Simulation summary

## clean Cu(111), reaction RuO4 → RuO3* + O* at a full inhibitor layer of ethanol (bound by EtOH → C2H5O* + ½ H2; 4.7 per nm²), less one molecule per cell,, 1.48 nm² surface unit cell
optB88-vdW//r2SCAN+rVV10 results
remark: not checked against measurements; an unconfirmed saddle; its electronic state is in doubt; the inhibitors move aside, over an unknown barrier
ETS relative to the separated reactants: -2.44 eV
activation energy from the adsorbed state: 0.54 eV
shift of the transition-state energy by the inhibitor, inhibited less uninhibited surface, each at its best site: -0.54 eV

## the reaction BH2N(CH3)2* → N(CH3)2* + BH2* on Mo(110)
RPBE//rev-vdW-DF2 results
remark: not checked against measurements
surface reaction energy ΔE, each adsorbate in its own cell: 0.40 eV

## amorphous In-Zn oxide (In:Zn = 1:3), Zn atom (bonded to 5 O; 2.87 Å from the defect) at interstitial H (charge +1; as a hydroxyl; nearest metals Zn at 2.2 Å, Zn at 2.3 Å, In at 2.7 Å, In at 2.8 Å and Zn at 2.9 Å)
r2SCAN results
remark: not checked against measurements; a learned potential made the glass; without the cell's charged background, about 0.2 eV higher per unit of positive charge; with the core hole its sign may differ
initial-state Zn 1s core-level binding energy shift relative to the Zn average in the defect-free film: -0.22 eV
initial-state contribution to the Zn 1s binding energy shift, referenced to the same atom with no defect present: 0.08 eV

## gas-phase dissociation BCl2(OSiMe3)⁻ → BCl(OSiMe3)⁻ (as loosely held pieces) + Cl
ωB97M-V//ωB97X-D3(BJ) results
remark: not checked against measurements; the ion is at best metastable; a dipole-bound anion wouldn't show in this basis
E_diss at 0 K: 3.57 eV

## Al(CH3)_ads + H_ads → Al_ads + CH4_ads on the (111) surface of rhodium
harmonic transition-state theory on r2SCAN+rVV10//rev-vdW-DF2 results
remark: the same calculation in rev-vdW-DF2 missed its lab check on barriers; the slab's lower magnetic state isn't used
log10 of the forward rate constant in s⁻¹ at 200 °C, per site at unit coverages: -5.5
log10 of the forward rate constant in s⁻¹ at 300 °C, per site at unit coverages: -2.3
log10 of the forward rate constant in s⁻¹ at 400 °C, per site at unit coverages: -0.1
log10 of the reverse reaction rate per site in s⁻¹ at unit coverages and 300 °C: 3.3

## unsupported (101) nanosheet comprising 4 cationic layers of orthorhombic Pca21-ZrO2, spontaneous polarization along c, positive termination gains 1 F⁻ and negative termination has 1 O swapped for F, both per 37 Å²
PBEsol on r2SCAN+rVV10 geometries results
remark: not checked against measurements
surface energy per unit area (mean of both faces, relative to the crystal and free HF and H2O at 0 K): 0.94 J/m²
E_rel w.r.t. bulk monoclinic P21/c, HF(g) and H2O(g) at 0 K: 593.6 meV per cation
E_rel of the parent crystal (reference: bulk monoclinic P21/c): 52.3 meV per cation
per-pair energy of placing charges on the bare film's surfaces by reaction with HF and elimination of H2O (negative means energetically favourable): -3.164 eV
E_vac(P+ face) − E_vac(P− face): -0.65 eV

## 1H-CaAlSi, at the r2SCAN equilibrium geometry
LAK + Boltzmann transport with a constant mean free path results
remark: the same calculation in r2SCAN missed its lab check; the mean Hall coefficient's sign depends on the scattering that is assumed
ordinary Hall coefficient for B ∥ a and ωcτ ≪ 1 at 295 K (RH < 0 for electrons): 0.182 ×10⁻¹⁰ m³/C
295 K low-field ordinary Hall coefficient (B along c, electrons negative, holes positive): -1.83 ×10⁻¹⁰ m³/C
ordinary RH at 295 K (low-field limit, directional average, negative if electron-like): -0.489 ×10⁻¹⁰ m³/C

## Si-H-terminated α-cristobalite SiO2(101) (4.9 groups/nm²), reaction Si-H* + SiMe3(NMe2) → Si-SiMe3* + HNMe2 (SiMe3(NMe2) = (dimethylamino)trimethylsilane), 1.63 nm² slab cell, gas phase at 10 Pa
transition-state theory on rev-vdW-DF2//r2SCAN+rVV10 results
remark: this method missed its lab check on sticking probabilities; with estimated vibrations
log10 of the site-normalized net reaction rate in s⁻¹ at 150 °C, with competing channels neglected: -21.0
log10 of the site-normalized net reaction rate in s⁻¹ at 250 °C, with competing channels neglected: -17.5
log10 of the site-normalized net reaction rate in s⁻¹ at 350 °C, with competing channels neglected: -15.1
log10 of the site-normalized net reaction rate in s⁻¹ at 450 °C, with competing channels neglected: -13.4

## Cl on O's site in amorphous Ga-Zn oxide (Ga:Zn = 1:5), at an O site originally bonded to Ga at 1.82 Å, Zn at 1.94 Å, Zn at 2.07 Å, Zn at 2.11 Å, Fermi level at the conduction band minimum, against ½Cl2 and ½O2
DD-PBE0 results
remark: a learned potential made the glass; not checked against measurements; one site in one model
formation energy in charge state +1: 2.80 eV

## tungsten (Im-3m, cubic), vacancy-assisted diffusion of substitutional Ge on W sites, path: the lowest for long-range travel
r2SCAN results
remark: the same calculation in PBEsol missed its lab check
ΔP_min, lowest principal value of the transition-state elastic dipole tensor less the orientational average of the ground-state one (P > 0 for expansion): -5.1 eV
second-largest eigenvalue of the migration dipole tensor P_sad − ⟨Pgs⟩, ground state averaged over its orientations, positive sign for dilation: 3.5 eV
largest eigenvalue of ΔPij = Pij(saddle) − ⟨Pij(ground state)⟩ averaged over orientations (positive for lattice expansion): 3.9 eV

## iridium (Fm-3m, cubic), densely packed step exposing a triangular microfacet (step B) on the (111) facet, unreconstructed, monatomic step, from vicinal (331), terrace width 5.5 Å
r2SCAN+rVV10 on rescaled PBEsol geometries results
remark: such dipoles came out smaller than the few measured ones
electric dipole moment of one repeat length of step (positive for work function change ΔΦ < 0): 0.191 D

## IGZO (P2/m, monoclinic), Si atom occupying a Ga lattice site, Ga and Zn ordered in rows, charge +1, Cs symmetry, local vibrational mode: the 4th highest of 4
r2SCAN results
remark: its lab check passed, but had no case like this
harmonic vibrational frequency shift on substituting ³⁰Si for the defect's ²⁸Si: -6.2 cm^-1

## gas-phase reaction [Mg(NH2)2]2 → 2 Mg(NH2)2
a collision-limit estimate on PBE0-D3(BJ) results
remark: not checked against measurements
log10 of the upper limit to the high-pressure-limit rate constant (s⁻¹) at 200 °C: -9.6
log10 of the upper limit to the high-pressure-limit rate constant (s⁻¹) at 300 °C: -4.6
log10 of the upper limit to the high-pressure-limit rate constant (s⁻¹) at 400 °C: -1.1

## reaction CuCl* → Cu* + Cl* on Al-terminated θ-CuAl2(001) precovered with 2.7 Al per nm², 1.46 nm² surface supercell
r2SCAN+rVV10//rev-vdW-DF2 results
remark: the same calculation in rev-vdW-DF2 missed its lab check on clean surfaces' barriers; the saddle has no imaginary mode on a rigid slab
reverse activation energy relative to the separately adsorbed products: 0.48 eV
ETS relative to the gas-phase reactant: -4.35 eV

## interstitial O in amorphous In-Ga-Zn oxide (In:Ga:Zn = 4:2:3), at a site where it rests at charge 0 as a peroxide ion, with O bonded to In at 2.12 Å, In at 2.20 Å, In at 2.55 Å, and O bonded to Zn at 1.94 Å, In at 2.18 Å, Ga at 2.23 Å
DD-PBE0 results
remark: a learned potential made the glass; not checked against measurements, and a related check on crystals missed; one site in one model; includes a lasting rearrangement of the glass
(-2/0) defect level below the bottom of the conduction band: 1.19 eV
(-2/0) defect level above the top of the valence band: 2.03 eV

## amorphous HfO2 with 6.7 OH/nm², reaction O-H* + HfCp(NMe2)3 → O-Hf(C5H5)(NMe2)2* + HNMe2 (HfCp(NMe2)3 = (cyclopentadienyl)tris(dimethylamido)hafnium) at a full inhibitor layer of trimethoxy(propyl)silane (bound by Si(nPr)(OMe)3 + H* → SiC5H13O2* + CH4O; 2.5 per nm²), 1.19 nm² surface unit cell
optB88-vdW//r2SCAN+rVV10 results
remark: not checked against measurements; from a constrained structure, not a true saddle; one patch of a glass that a learned potential made
ETS relative to the separated reactants: 3.26 eV
activation energy from the adsorbed state: 4.18 eV
shift of the transition-state energy by the inhibitor, inhibited less uninhibited surface, each at its best site: 4.99 eV

## amorphous In-Ga-Zn oxide (In:Ga:Zn = 4:1:1), In atom (bonded to 6 O; 3.54 Å from the defect) at an O vacancy holding one H (charge +1; as H on metal; the missing O was bonded to 2 In and 1 Ga; nearest metals In at 2.0 Å, In at 2.2 Å, Ga at 2.9 Å, In at 3.3 Å and In at 3.9 Å)
HSE06 on r2SCAN geometries results
remark: such values missed their lab check, which had only other elements; a learned potential made the glass; includes a lasting rearrangement of the glass; the sign means little, as η is near 1
C_Q (e²qQ/h) of ¹¹⁵In: 230 MHz

## gaseous MoCl5(SMe2)
PBE0-D3(BJ) results
μ: 5.44 D
HOMO level: -7.29 eV
computed E_LUMO − E_HOMO: 2.48 eV
ZPE correction to the electronic energy: 222.3 kJ/mol
standard molar entropy at 298 K: 520 J/(mol K)
ω of the strongest IR band (harmonic): 396 cm^-1

## wurtzite gallium nitride, Ni in an interstitial position, charge +1, spin 1/2, about Cs symmetry, nucleus: Ni with 3 N at 1.92 to 1.98 Å and 6 Ga at 2.31 to 2.46 Å, part of the defect and with the most spin
r2SCAN on HSE06 geometries results
remark: transition-metal guests' couplings missed their lab check; much of the isotropic part may be the PAW potential's error; the orbital term is left out, and may be large
Fermi contact term for ⁶¹Ni: 61.2 MHz

## beta-gallium oxide (C2/m, monoclinic), vacancy–Mg defect pair (V_{O}–Mg_{Ga}), charge 0, spin 1/2, on the O site with 3 Ga at a mean 1.91 Å and the Ga site with 6 O at a mean 2.00 Å, about C1 symmetry, nucleus: O with 3 Ga at 1.88 to 2.04 Å and 1 Mg at 2.11 Å, 4.26 Å from the atom with the most spin
r2SCAN on HSE06 geometries results
remark: this charge is never the stable one; in a test radical the isotropic part was over 25% off the all-electron value
¹⁷O A_iso: -16.4 MHz
¹⁷O anisotropic HFCC A_aniso (A∥ = A_iso + 2A_aniso): -1.72 MHz

## gas-phase dissociative electron attachment e⁻ + Ti(NMe2)(OH) → Ti(OH) + NMe2⁻
B2GP-PLYP-D3(BJ)//ωB97X-D3(BJ) results
remark: not checked against measurements; a ground state's spin is unsure
minimum energy thermochemically required for the reaction at 0 K: 3.24 eV

## oxygen vacancy with incorporated hydrogen near the interface between amorphous SiO2 and the amorphous InGaZnO4 beneath it, 1.6 Å from interface 1 on the amorphous SiO2 side
r2SCAN results
remark: one site in one model; the passivant doesn't stay bonded at the defect; this method missed its lab check
relaxed O-H bond length, charge +3: 0.969 angstrom
ωe of the O-H stretch, charge state +3: 3696 cm^-1
anharmonic O–H stretch-mode frequency at charge state +3: 3516 cm^-1
harmonic O–D stretching frequency, charge state +3: 2691 cm^-1
anharmonic O-D stretching frequency, charge state +3: 2595 cm^-1

## (0001) face of beta-Si3N4 carrying 6.0 NH2 sites and 6.0 NH sites per nm², band of the antisymmetric Si-N stretch of NH bonded to two Si (one mode per cell) at the reacting site after the step N-H* + SiH2I2 → N-SiH2I* + HI, 1.5 nm² supercell
rev-vdW-DF2 results
remark: the product may have lower forms
d_avg of the bonds involved in the stretching mode: 1.711 angstrom

## molybdenum monocarbide (P-6m2, hexagonal), vacancy-assisted Co migration, substituting for Mo, as a complex with a vacant Mo site
optB86b-vdW on r2SCAN geometries results
magnetic moment of Co at the transition state: 0.0 μ_B